DFT results

According to r2SCAN+rVV10, PaAs(100) on top of InP(100) has a shortest nearest-neighbor distance across the interface of 2.92 Å and an interface dipole potential of -0.64 eV.